DFT results

Crystal, System, Functional, Remark, Isotropic component of the ⁵⁷Fe A tensor [MHz], Anisotropic ⁵⁷Fe hyperfine coupling constant b (A∥ = a + 2b) [MHz]
hexagonal gallium nitride, "(Fe_Ga–P_N) defect complex, charge 0, spin 5/2, about C3v symmetry, nucleus: Fe with 3 N at 1.95 Å and 1 P at 2.25 Å, part of the defect and with the most spin", PBEsol on HSE06 geometries, "transition-metal guests' couplings missed their lab check; the orbital term is left out, and may be large", -8.83, -0.46